Computed values

Q: What does LDA give for Ba4LiZn3Ge4 [I-42m]?
A: The calculated band gap is 0.00 eV.

Task: estimate the HSE06 result for tetragonal Cl4 K1 O2 Rb1 Ru1 [I4̄m2].
Answer: calculated band gap 3.17 eV

Q: What does LDA give for rhombohedral Fe1 Ta2 Zn3 [R3̄m] (remark: not the ground state)?
A: The calculated band gap is 0.00 eV.

Task: estimate the HSE06 result for tetragonal B3 N2 P1 [I4̄m2] (-1.6% strain applied along the [110] axis).
Answer: calculated band gap 1.93 eV

Task: estimate the HSE06 result for orthorhombic Hg1 Te1 [Pmmn].
Answer: calculated band gap 0.48 eV
In the lab, Hg1 Te1 (zincblende, F-43m) shows a band gap of 0.0 eV (298 K, zero-gap, direct).

Q: What does AM05 give for HfSn2 [Cmcm] (-2.25% biaxial strain in the (001) plane, other dimensions held)?
A: The calculated band gap is 0.00 eV.

Q: What does HSE06 give for trigonal Ag1 Al2 Au2 Sr1 [P3̄m1]?
A: The calculated band gap is 0.00 eV.

Q: What does HSE06 give for MgBeGeSiAs4 [I-4] (on the lattice of MnBeGeSiAs4)?
A: The calculated band gap is 1.48 eV.

Q: What does GW (G0W0 from PBEsol) give for hexagonal Ga₂S₃?
A: The calculated band gap is 3.05 eV.
When Ga2S3 (Cc) is measured, the band gap is 3.2 eV.

Task: estimate the AM05 result for monoclinic Na2 Se4 Sn1 Zr1 [P2/m].
Answer: calculated band gap 0.00 eV

Task: estimate the HSE06 result for CoNi3Pd2 [P3m1].
Answer: calculated band gap 0.00 eV

Q: What does r²SCAN give for monoclinic B3 Ca5 F1 O9 [Cm] ([010] axis strained by +1.5%, remaining dimensions unchanged)?
A: The calculated band gap is 4.85 eV.

Q: What does HSE06+D3 give for monoclinic F1 Sc1 Se1 [C2/m] (+0.75% (001) biaxial strain)?
A: The calculated band gap is 2.72 eV.

Task: estimate the HSE06 result for triclinic Hf2 Nb1 S12 V5 [P1] (biaxially strained by +3.6% in the (001) plane, cell otherwise fixed).
Answer: calculated band gap 1.31 eV

Q: What does r²SCAN give for Pb2SrS3 [P-3m1] (on the lattice of Ba2SrS3)?
A: The calculated band gap is 1.68 eV.

Task: estimate the r²SCAN result for triclinic Ga2 Mg1 Se3 Te1 [P1].
Answer: calculated band gap 2.19 eV